{"formula": "amorphous multicomponent oxide with In, Ga and Zn cations in a mole ratio of 4:2:3", "case": "Zn atom (bonded to 5 O; 3.33 Å from the defect) at interstitial H (charge -1; as H on metal; nearest metals Ga at 1.6 Å, Zn at 2.0 Å, In at 2.7 Å, Zn at 3.0 Å and Zn at 3.3 Å)", "xc": "DFT (r2SCAN)", "remark": "not checked against measurements; a learned potential made the glass; usually not the lowest form at this charge; without the cell's charged background, about 0.2 eV higher per unit of positive charge; with the core hole its sign may differ", "Zn 1s XPS binding energy shift (initial-state approximation) referenced to the mean of all Zn sites in the defect-free film [eV]": -0.52, "ΔEB(Zn 1s, initial state) with respect to the same site in the defect-free cell [eV]": -0.19}
{"formula": "In-Zn-O in the amorphous phase (In:Zn at. ratio 1:3)", "case": "Zn atom (bonded to 4 O; 2.95 Å from the defect) at interstitial H (charge -1; as a hydroxyl; nearest metals Zn at 2.6 Å, In at 2.7 Å, In at 2.8 Å, Zn at 2.9 Å and Zn at 2.9 Å)", "xc": "DFT (r2SCAN)", "remark": "not checked against measurements; a learned potential made the glass; it may ionize in a larger cell; metals trap two of the electrons, and in HSE06 such forms are almost never as stable as charge +1; without the cell's charged background, about 0.2 eV higher per unit of positive charge; with the core hole its sign may differ", "Zn 1s XPS binding energy shift (initial-state approximation) referenced to the mean of all Zn sites in the defect-free film [eV]": 0.33, "ΔEB(Zn 1s, initial state) with respect to the same site in the defect-free cell [eV]": 0.08}